Simulation summary

At the DFT (r2SCAN) level, Al substituting for Ti at the (113) twin boundary in C54 TiSi2 (substituting for Ti 3.5 Å from the boundary plane, one solute atom per 0.72 nm², with a the shortest axis and c the longest) (remark: not checked against measurements) shows a segregation energy relative to a substitutional site in bulk TiSi2 (negative = favorable segregation) of -0.26 eV.